Crystal  Symmetry  Case  measured  Method  Remark  Result
(10-10) TiNiGa surface  #189  5.8 Å thick film  -  DFT-r2SCAN  -  surface energy γ 2.38 J/m^2
Hf$_{2}$NiSi$_{3}$  #69  neutral Si$_{\mathrm{Ni}}$ defect, simulation box of 36 atoms  -  HISS  -  density of electronic states g(E) within roughly 0.4 eV on either side of the Fermi level 0.246 states/eV per atom
FeNiMn$_{12}$Pd$_{2}$  #38  -  -  DFT-r2SCAN  doubtful: it includes the strain energy of another functional's geometry  FeMn$_{6}$Pd–NiMn$_{6}$Pd mixing energy (Pmm2 endmembers as reference) 47.15 meV atom⁻¹
(001) TiGa$_{2}$ surface  #141  12.1 Å thick film  -  vdW-DF-cx  doubtful: it includes the strain energy of another functional's geometry  surface energy γ 1.57 J/m^2
(110) Nb$_{2}$MoZn surface  #123  4.6 Å thick film  -  DFT-r2SCAN  -  WF 4.68 eV
BaAgAuSnSe4  C2  neutral Sn vacancy, 32-atom cell  -  DFT-r2SCAN  doubtful  cell spin magnetic moment 0.000 μB
ScRh$_{3}$Si$_{7}$  #167  As$_{\mathrm{Si}}$ defect (8-fold site), 1/28 substitution  -  PET-OMat-S (machine-learned potential)  -  ΔE$_{sub}$ 0.83 eV
(11-20) Mg$_{2}$CdZnTe$_{4}$ surface  #160  6.7 Å thick film  -  r2SCAN+SOC  doubtful: it includes the strain energy of another functional's geometry  surface energy γ 0.34 J/m^2
NaAuPbSe2  P2/c  -  -  WC  doubtful: it includes the strain energy of another functional's geometry  formation enthalpy -0.52 eV/atom
BaAs$_{2}$P  #12  -  -  DFT-HSE06  -  calculated largest gap near E$_{F}$ 0.951 eV; calculated energy gap between occupied and unoccupied states 0.951 eV
(10-10) ScNb$_{2}$B$_{6}$ surface  #191  13.9 Å thick film  -  DFT-HSE06  -  calculated VBM–CBM gap 0.00 eV
CrGeO4  I41md  neutral Ge vacancy, 36-atom cell, from the pure elements  -  BLYP  doubtful: it includes the strain energy of another functional's geometry  energy of formation 5.74 eV
TaAu$_{4}$  #12  Cr$_{\mathrm{Ta}}$ defect, 1/6 substitution  -  DFT-PBEsol  -  cell length a 9.077 Å; b 4.090 Å; unit-cell edge length c 6.426 Å; doped-site bond distance d$_{avg}$, averaged over the 12 nearest neighbours 2.871 Å; relative change in volume per atom -0.425 %
cinnabar-type mercury(II) selenide  -  Cl$_{\mathrm{Se}}$ defect, 1/12 substitution  undoped HgSe (F-43m): band gap 0.0 eV (zero-gap material)  HSE06+D3(BJ)  -  calculated largest gap near E$_{F}$ 0.936 eV; calculated energy gap between occupied and unoccupied states 0.000 eV
(110) Mn$_{2}$CoAl surface  #99  6.0 Å thick film  -  PBEsol+DMFT  -  highest long-lived on-site d-electron moment in the paramagnetic (PM) phase 3.671 μB; largest unscreened (instantaneous) d-shell local moment 3.803 μB
LaOH  #216  -  -  DFT-HSE06  -  calculated largest gap near E$_{F}$ 4.817 eV; calculated energy gap between occupied and unoccupied states 4.817 eV
Ta2VO6  P42/mnm  Lu substituting for Ta, 1 in 8  -  DFT-r2SCAN  not the ground state  cell length a 4.752 Å; unit-cell edge length c 9.221 Å; doped-site bond distance d$_{avg}$, averaged over the 6 nearest neighbours 2.170 Å; relative change in volume per atom 0.377 %
Hf$_{3}$PtS$_{8}$  -  neutral Pt$_{\mathrm{Hf}}$ defect (site 1 of 2) in a sheet, simulation box of 36 atoms  -  DFT-HSE06  -  height difference Δz between the highest and lowest atoms 2.950 Å; average nearest-neighbor outward relaxation at the defect site -0.140 Å; largest displacement magnitude among host-lattice atoms 0.241 Å
ordered SnS$_{0.5}$Te$_{0.5}$  #26  -  -  DFT-r2SCAN  -  calculated VBM–CBM gap 0.56 eV
Sn$_{2}$Pt$_{2}$S$_{7}$Se  #6  Cl$_{\mathrm{S}}$ defect (site 7 of 7), 1/14 substitution  -  r2SCAN+D3(BJ)  -  cell spin magnetic moment 1 μB; largest local spin magnetic moment μ$_{spin}$ 0.404 μB
TiZn$_{6}$  #166  -  -  SevenNet-0 (machine-learned potential)  -  average volume per atom 15.6 Å^3/atom
FeNiSe$_{4}$  #12  2D sheet, N = 2 layers  -  PBEsol+SOC  -  WF 5.14 eV
Rb2Co2NiS4  Fmmm  (110) surface, 4.9 Å film  -  vdW-DF2  -  electron affinity 3.12 eV
SiGe  C2  (100) surface, 12.3 Å film, hydrogen-capped  -  MS-PBEl  -  calculated minimum direct energy gap 1.743 eV